{"compound": "low cristobalite (SiO2)", "observed": "SiO2 (amorphous): electron mass = 0.5 m_e (film, tunnelling effective mass, thermally grown thin oxide, Fowler-Nordheim tunnelling)", "method": "rMS-RPBEl", "mean electron mass [electron masses]": 0.56}
{"compound": "SbSeI", "space_group": "P6_3mc", "method": "LDA", "mean electron mass [electron masses]": 0.96}
{"compound": "Na2ThSb2", "space_group": "P-3m1", "method": "r2SCAN+SOC", "mean electron mass [electron masses]": 0.66}
{"compound": "NaPbSeF", "space_group": "P4/nmm", "method": "r2SCAN", "mean electron mass [electron masses]": 0.36}
{"compound": "CuAl3P2S2", "space_group": "P-4m2", "method": "PBEsol", "remark": "doubtful", "mean electron mass [electron masses]": 0.40}
{"compound": "C6Cl4S4", "space_group": "P21/c", "system": "+2.4% uniaxial strain along [001]", "method": "vdW-DF-cx", "mean electron mass [electron masses]": 1.63}
{"compound": "GeF4", "space_group": "C2/c", "method": "r2SCAN+D3(BJ)", "mean electron mass [electron masses]": 0.71}
{"compound": "C4H5BrN2O", "space_group": "P-1", "system": "at 2 GPa", "method": "r2SCAN+D4", "remark": "doubtful", "mean electron mass [electron masses]": 2.55}
{"compound": "Al4InP2Sb3", "space_group": "Imm2", "system": "+1.5% uniaxial strain along [001]", "method": "r2SCAN+rVV10", "remark": "doubtful", "mean electron mass [electron masses]": 0.38}
{"compound": "InGa5Te3Se3", "space_group": "Cm", "system": "+1% biaxial strain in the (001) plane, other dimensions held", "method": "rev-vdW-DF2", "mean electron mass [electron masses]": 0.14}
{"compound": "BiInS3", "space_group": "R3m", "system": "on the lattice of BiInSe3", "method": "HSE06+D3", "mean electron mass [electron masses]": 0.27}
{"compound": "YAlCl6", "space_group": "C2", "system": "+2% biaxial strain in the (001) plane, other dimensions held", "method": "r2SCAN+D3(BJ)", "remark": "doubtful", "mean electron mass [electron masses]": 1.49}